First-principles data

| formula | system | theory | remark | result |
|---|---|---|---|---|
| Ge-H bond cleavage in GeH(SiH<sub>3</sub>)<sub>2</sub>-H (SiGe cluster model) by aqueous HF<sub>2</sub>⁻ | adduct-free direct pathway, 1 M etchant, 3 added explicit waters | DLPNO-CCSD(T)/CBS//B3LYP-D4 plus ωB97M-V/SMD solvation | this method missed its lab check; the change with temperature is unreliable; ωB97M-V's barriers for Ge and SiGe are far above those from measured etch rates | log10 of the Eyring rate per bond in s⁻¹ (80 °C, 1 mol/L of etchant) -11.2 |
| aqueous-phase Si–N bond cleavage by H2O, aided by ethylenediamine, in the SiN_x model cluster Si(OH)<sub>3</sub>-N(SiH<sub>3</sub>)<sub>2</sub> | explicit solvation by 3 further H2O, 1 mol dm⁻³ etchant, by an associative mechanism | PBE0-D3(BJ)/SMD//B3LYP-D4 | this method missed its lab check; the change with temperature is unreliable; ωB97M-V's Si-N barriers are far below those from measured etch rates | log10 of the Eyring rate per bond in s⁻¹ (80 °C, 1 mol/L of etchant) 2.3 |
| neutral Ge–O bond hydrolysis in Ge(OH)<sub>3</sub>–OGe(OH)<sub>3</sub> (GeO<sub>2</sub> cluster model) in water | associative reaction in pure water with 3 more waters included explicitly | ωB97M-V/C-PCM//B3LYP-D4 | this method missed its lab check; the change with temperature is unreliable | log10 of the Eyring rate per bond in s⁻¹ (80 °C, in pure water) 3.5; log10 of the Eyring rate per bond in s⁻¹ (160 °C, in pure water) 3.2 |
| the aqueous cleavage of the Ge-O bond of GeH2(GeH3)-OH (a cluster model of germanium) by H3PO4 | 3 further explicit waters, etchant at 1 mol/L, associative path | ωB97M-V/C-PCM//B3LYP-D4 | this method missed its lab check; the change with temperature is unreliable | log10 of the Eyring rate per bond in s⁻¹ (80 °C, 1 mol/L of etchant) 3.3; log10 of the Eyring rate per bond in s⁻¹ (160 °C, 1 mol/L of etchant) 3.4 |
| the aqueous cleavage of the Si-N bond of Si(NH2)3-NHSi(CH3)3 (a cluster model of SiCN) by water | 3 further explicit waters, in pure water, associative path | LC-ωPBE-D3(BJ)/SMD//B3LYP-D4 | this method missed its lab check; the change with temperature is unreliable; ωB97M-V's Si-N barriers are far below those from measured etch rates | log10 of the Eyring rate per bond in s⁻¹ (80 °C, in pure water) 0.3; log10 of the Eyring rate per bond in s⁻¹ (160 °C, in pure water) 0.9 |
| oxidative attack of the HO<sub>2</sub>⁻ ion in water on the Si–Si bond of SiHF-Si at a (100)-type edge of the hydrogen-terminated Si10 cage model of silicon | extra explicit H2O: 3, etchant: 1 mol/L, reaction type: multistep oxidation | PBE0-D3(BJ)/SMD//B3LYP-D4 | this method missed its lab check; the change with temperature is unreliable | log10 of the Eyring rate per bond in s⁻¹ (80 °C, 1 mol/L of etchant) 7.5 |
| aqueous cleavage of the Si-H bond of Si(OSiH3)2(SiH3)-H (a cluster model of silicon's native oxide) by F⁻ | explicit solvation by 3 further H2O, 1 mol dm⁻³ etchant, by an associative mechanism | DLPNO-CCSD(T)/CBS//B3LYP-D4 plus ωB97M-V/SMD solvation | this method missed its lab check; the change with temperature is unreliable | log10 of the Eyring rate per bond in s⁻¹ (80 °C, 1 mol/L of etchant) -1.2 |
| reaction in water of the OH⁻ anion with the silicon nitride model compound Si(NH<sub>2</sub>)<sub>2</sub>(OH)-N(SiH<sub>3</sub>)<sub>2</sub> to break the Si–N bond | explicit solvation by 3 further H2O, 1 mol dm⁻³ etchant, by an associative mechanism | LC-ωPBE-D3(BJ)/SMD//B3LYP-D4 | this method missed its lab check; the change with temperature is unreliable; ωB97M-V's Si-N barriers are far below those from measured etch rates | log10 of the Eyring rate per bond in s⁻¹ (80 °C, 1 mol/L of etchant) 2.7 |
| aqueous cleavage of the Si-O bond of SiH(OH)2-OSiH3 (a cluster model of hydrogen silsesquioxane) by water (helped by H3PO4) | explicit solvation by 3 further H2O, 1 mol dm⁻³ etchant, by an associative mechanism | r2SCAN-D4/SMD//B3LYP-D4 | this method missed its lab check; the change with temperature is unreliable | log10 of the Eyring rate per bond in s⁻¹ (80 °C, 1 mol/L of etchant) 0.9; log10 of the Eyring rate per bond in s⁻¹ (160 °C, 1 mol/L of etchant) 1.1 |
| aqueous etch step in which H2O cleaves the Si-Si bond of SiH<sub>2</sub>(OH)-Si(SiH<sub>3</sub>)<sub>2</sub>GeH<sub>3</sub> (cluster model of SiGe) | extra explicit H2O: 3, medium: pure water, mechanism: direct with no adduct | ωB97M-V/C-PCM//B3LYP-D4 | this method missed its lab check; the change with temperature is unreliable | log10 of the Eyring rate per bond in s⁻¹ (80 °C, in pure water) -0.8; log10 of the Eyring rate per bond in s⁻¹ (160 °C, in pure water) 0.1 |
| the aqueous cleavage of the Si-O bond of Si(CH3)-O at a corner of the cage Si4O6, whose other corners bear H (a cluster model of a low-k organosilicate) by acid hydrolysis with H3O⁺ | 3 further explicit waters, etchant at 1 mol/L, direct path with no adduct | PBE0-D3(BJ)/SMD//B3LYP-D4 | this method missed its lab check; the change with temperature is unreliable; probably too high, as the hydronium must stay beside the bond | log10 of the Eyring rate per bond in s⁻¹ (80 °C, 1 mol/L of etchant) 0.0; log10 of the Eyring rate per bond in s⁻¹ (160 °C, 1 mol/L of etchant) 0.8 |
| Si-N cleavage reaction in the SiN_x wet etch by aqueous H<sub>2</sub>SO<sub>4</sub> (model cluster Si(NHSiH<sub>3</sub>)<sub>3</sub>-NH<sub>2</sub>) | microsolvated by 3 additional H2O, c(preassociated etchant) = 1 mol/L, associative path | ωB97M-V/C-PCM//B3LYP-D4 | this method missed its lab check; the change with temperature is unreliable; ωB97M-V's Si-N barriers are far below those from measured etch rates | log10 of the Eyring rate per bond in s⁻¹ (80 °C, 1 mol/L of preassociated etchant) 5.1; log10 of the Eyring rate per bond in s⁻¹ (160 °C, 1 mol/L of preassociated etchant) 6.1 |
| aqueous Si-N bond rupture in the Si(OSiH<sub>3</sub>)<sub>2</sub>(OH)-NHSiH<sub>3</sub> cluster model of Si oxynitride with OH⁻ as the etching species | explicit solvation by 3 further H2O, 1 mol dm⁻³ etchant, by an associative mechanism | LC-ωPBE-D3(BJ)/SMD//B3LYP-D4 | this method missed its lab check; the change with temperature is unreliable; ωB97M-V's Si-N barriers are far below those from measured etch rates | log10 of the Eyring rate per bond in s⁻¹ (80 °C, 1 mol/L of etchant) 4.6 |
| Si-N bond breaking by H2O (H<sub>3</sub>PO<sub>4</sub>-assisted, aqueous, Si3N4 cluster model Si(NH<sub>2</sub>)<sub>3</sub>-NHSiF<sub>3</sub>) | explicit solvation by 3 further H2O, 1 mol dm⁻³ etchant, by an associative mechanism | r2SCAN-D4/SMD//B3LYP-D4 | this method missed its lab check; the change with temperature is unreliable; probably overstates the barrier, as another protonated group would leave first; ωB97M-V's Si-N barriers are far below those from measured etch rates | log10 of the Eyring rate per bond in s⁻¹ (80 °C, 1 mol/L of etchant) -4.0; log10 of the Eyring rate per bond in s⁻¹ (160 °C, 1 mol/L of etchant) -0.7 |
| H<sub>3</sub>PO<sub>4</sub>-induced Si–O scission of Si(OSiH<sub>3</sub>)<sub>2</sub>(NH<sub>2</sub>)-OSiH<sub>3</sub> (SiON cluster model) in water | explicit solvation by 3 further H2O, 1 mol dm⁻³ etchant, by an associative mechanism | ωB97M-V/C-PCM//B3LYP-D4 | this method missed its lab check; the change with temperature is unreliable; probably overstates the barrier, as another protonated group would leave first | log10 of the Eyring rate per bond in s⁻¹ (80 °C, 1 mol/L of etchant) 2.9; log10 of the Eyring rate per bond in s⁻¹ (160 °C, 1 mol/L of etchant) 2.7 |
| neutral hydrolysis of the Si-N bond in the silicon oxynitride cluster model Si(OSiH<sub>3</sub>)<sub>2</sub>(NH<sub>2</sub>)-NHSiH<sub>3</sub> in water | associative reaction in pure water with 3 more waters included explicitly | LC-ωPBE-D3(BJ)/SMD//B3LYP-D4 | this method missed its lab check; the change with temperature is unreliable; ωB97M-V's Si-N barriers are far below those from measured etch rates | log10 of the Eyring rate per bond in s⁻¹ (80 °C, in pure water) -1.2; log10 of the Eyring rate per bond in s⁻¹ (160 °C, in pure water) -0.6 |
| aqueous cleavage of the P-O bond of [PH(O)2-OCH2CH3]⁻ by OH⁻ | explicit solvation by 3 further H2O, 1 mol dm⁻³ etchant, by an associative mechanism | PBE0-D3(BJ)/SMD//B3LYP-D4 | this method missed its lab check; the change with temperature is unreliable; continuum solvation is poor at so high a charge | log10 of the Eyring rate per bond in s⁻¹ (80 °C, 1 mol/L of etchant) -6.6 |
| Si-F cleavage by OH⁻(aq) in Si(OH)<sub>2</sub>F-F | explicit solvation by 3 further H2O, 1 mol dm⁻³ etchant, by an associative mechanism | ωB97M-V/C-PCM//B3LYP-D4 | this method missed its lab check; the change with temperature is unreliable | log10 of the Eyring rate per bond in s⁻¹ (80 °C, 1 mol/L of etchant) 5.0 |
| aqueous Si–Si bond cleavage in Si(SiH<sub>3</sub>)F<sub>2</sub>-SiH<sub>3</sub> (a cluster model of silicon) by H2O with the assistance of HF | explicit solvation by 3 further H2O, 1 mol dm⁻³ etchant, by an associative mechanism | DLPNO-CCSD(T)/CBS//B3LYP-D4 plus ωB97M-V/SMD solvation | this method missed its lab check; the change with temperature is unreliable | log10 of the Eyring rate per bond in s⁻¹ (80 °C, 1 mol/L of etchant) -5.2 |
| the aqueous cleavage of the Si-O bond of Si(OH)3-OB(OH)3⁻ (a cluster model of borosilicate glass) by acid hydrolysis with H3O⁺ | 3 further explicit waters, etchant at 1 mol/L, associative path | r2SCAN-D4/SMD//B3LYP-D4 | this method missed its lab check; the change with temperature is unreliable | log10 of the Eyring rate per bond in s⁻¹ (80 °C, 1 mol/L of etchant) 3.7; log10 of the Eyring rate per bond in s⁻¹ (160 °C, 1 mol/L of etchant) 5.1 |
| cleavage of the Si–H bond in SiH(SiH<sub>3</sub>)<sub>2</sub>-H (Si cluster model) by aqueous HF<sub>2</sub>⁻ | 1 further explicit water, etchant at 1 mol/L, associative path | r2SCAN-D4/SMD//B3LYP-D4 | this method missed its lab check; the change with temperature is unreliable; B3LYP-D4 and ωB97M-V disagree, so the saddle may be misplaced; with so few waters the separated reactants lie too high, so the etchant seems too reactive | log10 of the Eyring rate per bond in s⁻¹ (80 °C, 1 mol/L of etchant) -1.1 |
| hydrolytic cleavage of the Si–Cl bond in SiCl<sub>3</sub>-Cl in liquid water | associative reaction in pure water with 3 more waters included explicitly | LC-ωPBE-D3(BJ)/SMD//B3LYP-D4 | this method missed its lab check; the change with temperature is unreliable | log10 of the Eyring rate per bond in s⁻¹ (80 °C, in pure water) 4.2; log10 of the Eyring rate per bond in s⁻¹ (160 °C, in pure water) 4.5 |
| wet chemical oxidation of the Si-Ge bond in SiGe (cluster model Si(GeH<sub>3</sub>)(OH)<sub>2</sub>-GeH<sub>3</sub>) by aqueous HOCl | extra explicit H2O: 3, etchant: 1 mol/L, reaction type: multistep oxidation | ωB97M-V/C-PCM//B3LYP-D4 | this method missed its lab check; the change with temperature is unreliable; ωB97M-V's barriers for Ge and SiGe are far above those from measured etch rates | log10 of the Eyring rate per bond in s⁻¹ (80 °C, 1 mol/L of etchant) -2.9 |
| the aqueous oxidation of the Si-Si bond of SiH(SiH3)2-SiH3 (a cluster model of silicon) by H2O2 | 3 further explicit waters, etchant at 1 mol/L, multistep oxidation | DLPNO-CCSD(T)/CBS//B3LYP-D4 plus ωB97M-V/SMD solvation | this method missed its lab check; the change with temperature is unreliable | log10 of the Eyring rate per bond in s⁻¹ (80 °C, 1 mol/L of etchant) -9.1 |